Computed values

Calculations on an In atom (neighbours O at 2.05, 2.08, 2.13, 2.20 and 2.26 Å; nearest metal Zn at 3.10 Å; 2.15 Å from the defect) at an O vacancy (charge +2; the missing O was bonded to 2 In, 1 Ga and 1 Zn; nearest metals Ga at 2.0 Å, Zn at 2.0 Å, In at 2.2 Å, In at 2.7 Å and In at 2.8 Å) in amorphous InGaZnO4 of low density (5.53 g/cm³) with r²SCAN (remark: such values missed their lab check, which had only other elements; a learned potential made the glass) yield a ¹¹⁵In quadrupolar coupling constant C_Q of 274 MHz and an electric-field-gradient (EFG) asymmetry η of 0.78.